DFT results

compound, system, method, remark, result
Al(CH3)Cp adsorbed on Al-terminated NiAl(100), -, RPBE//rev-vdW-DF2, "the same calculation in rev-vdW-DF2 missed its lab check; an adsorbate's ring lies on the surface, and has nearly left its metal", "ΔEf (vs. Al(s), CH4(g), H2(g)) 6.15 eV"
O monovacancy close to the am-SiO2/beta-Ga2O3(-201) heterointerface, "1.3 Å into the amorphous SiO2 from interface 2, at a site bonded to 2 Si, Fermi level at the VBM of β-Ga2O3, against O2 molecules", r²SCAN, one site in one model; not checked against measurements, ΔHf (q = +2) 0.64 eV; ΔHf (q = +1) 3.47 eV; ΔHf (q = 0) 5.47 eV
NH2NH on the methylcyclopentadienyl-modified Rh(211) slab (initial MeCp surface density 1.7 per nm²), 1.78 nm² cell, RPBE//rev-vdW-DF2, the same calculation in rev-vdW-DF2 missed its lab check on clean surfaces; the layer has a lower arrangement that the search missed, "formation energy (reference species: NH3(g), H2(g)) 1.34 eV"
atomic Si adsorbed on Si-terminated Mo3Si(110) precovered with 8.9 Si per nm², 1.35 nm² cell, optB88-vdW//rev-vdW-DF2, the same calculation in rev-vdW-DF2 missed its lab check on clean surfaces, "formation energy (reference species: SiH4(g), H2(g)) -0.09 eV; ΔE_ads relative to the clean surface (positive = weaker adsorption) 0.29 eV"
HCOO adsorbed on Ir(111) precovered with 2.9 PF3 per nm², 1.03 nm² cell, rev-vdW-DF2, this method missed its lab check on clean surfaces, formation energy w.r.t. H2O(g) + CH4(g) + H2(g) 1.13 eV; ΔE_ads relative to the clean surface (positive = weaker adsorption) 0.02 eV
SiF3 adsorbed on Si-terminated PtSi(011) (axes b < a < c) precovered with 10.1 Si per nm², 1.58 nm² cell, RPBE//rev-vdW-DF2, the same calculation in rev-vdW-DF2 missed its lab check on clean surfaces, formation energy w.r.t. HF(g) + SiH4(g) + H2(g) -3.68 eV; ΔE_ads relative to the clean surface (positive = weaker adsorption) 0.28 eV
CH2NCH* on Al-terminated Ni2Al3(10-11), -, RPBE//rev-vdW-DF2, the same calculation in rev-vdW-DF2 missed its lab check, formation energy w.r.t. CH4(g) + NH3(g) + H2(g) 2.67 eV
Ir(CH2CHCH2)(CH2CHCH)_ad on the IrAl(110) facet terminated by both Al and Ir and already bearing AlCl at a surface density of 5.9 nm⁻², 1.02 nm² cell, rev-vdW-DF2, "this method missed its lab check on clean surfaces; the layer rearranges into a higher form than its reference, and a lower one may exist; an adsorbed state may be short-lived", "ΔEf (vs. Ir(s), CH4(g), H2(g)) 7.77 eV; ΔE_ads relative to the clean surface (positive = weaker adsorption) 2.79 eV"